First-principles data

When the reaction O-H* + MoO2Cl2 → O-MoO2Cl* + HCl at a full inhibitor layer of acetic acid (bound by AcOH + OH* → C2H3O2* + H2O; 0.7 per nm²) on methylated a-SiO<sub>2</sub> representing SiOCH, with surface densities of 2.8 nm⁻² for Si-CH<sub>3</sub> and 1.4 nm⁻² for OH (A = 1.45 nm², P = 10 Pa) is calculated with transition-state theory on r²SCAN+rVV10 (remark: not checked against measurements; one patch of a glass that a learned potential made; the slab may have a lower form; with estimated vibrations), the Arrhenius E<sub>a</sub> of the reaction from the adsorbed state at 400 °C is 1.10 eV, the log10 of the first-order pre-exponential factor for reaction of the adsorbed species in s⁻¹ at 400 °C is 12.5, the log10[k(400 °C)/s⁻¹] for the adsorbed precursor state reacting is 4.3, the log10 of the back-reaction rate constant in s⁻¹ at 400 °C is 8.8, the −k<sub>B</sub> d ln k<sub>des</sub>/d(1/T) of the gaseous product at 400 °C is 0.27 eV and the base-10 logarithm of the Arrhenius A factor for release of the gaseous product from the surface, in s⁻¹, at 400 °C is 14.9.